Calculated properties

At the DFT-r2SCAN level, the (110) surface of Nb2Mo3 (P4/mmm) (4.5 Å film) (remark: doubtful) shows a density of states within about 0.2 eV of the Fermi level of 1.463 states/eV per atom. According to r2SCAN+SOC, a (110)-oriented surface of B2 UAs (14.6 Å thick film) has a work function of 3.69 eV. According to DFT-HSE06, Au substituting for Rh in VRh3 (Pm-3m) (1 in 24) has a substitution energy of 1.14 eV. According to vdW-DF3-opt2, neutral niobium on the tungsten site (Nb_W) (site 1 of 2) in NbWS₄ (R3m, No. 160) (36-atom supercell) has a density of states within about 0.4 eV of the Fermi level of 0.469 states/eV per atom. According to DFT-r2SCAN, a neutral tantalum monovacancy (V_Ta) (12-fold site) in Ta₇Ir (Pm3̄, No. 200) (32-atom supercell) has a density of states within about 0.4 eV of the Fermi level of 0.781 states/eV per atom. At the DFT-PBEsol level, Ba2Pt (R-3m) shows a lowest optical phonon at the zone centre (negative if imaginary) of 67.05 cm⁻¹. According to DFT-r2SCAN, nickel at the platinum position (Ni_Pt) in Sc₄RhPt₂Pd (R3̄m, No. 166) (substitution level 1/8) has a density of states within about 0.4 eV of the Fermi level of 0.566 states/eV per atom. At the DFT-HSE06 level, ZrP (R3m, No. 160) shows a density of states within about 0.4 eV of the Fermi level of 0.204 states/eV per atom. According to DFT-PBEsol, the (0001) surface of Ag3Zn3In (P63/m) (7.0 Å film) has a work function of 4.53 eV. At the PET-OMat-S (machine-learned potential) level, a neutral magnesium monovacancy (V_Mg) (site 2 of 2) in Mg₂FeRh₄Ge (P4/mmm, No. 123) (pure-element reservoirs, 32-atom supercell) shows a formation energy of 2.31 eV. At the DFT-HSE06 level, a neutral Fe vacancy in Sc2Fe3Ir (R-3m) (24-atom cell, from the pure elements) (remark: doubtful: it includes the strain energy of another functional's geometry) shows a formation energy of 2.56 eV. At the WC level, a (111) film of TaRh₃ (approximately 11 Å thick) shows a density of states within about 0.2 eV of the Fermi level of 0.821 states/eV per atom.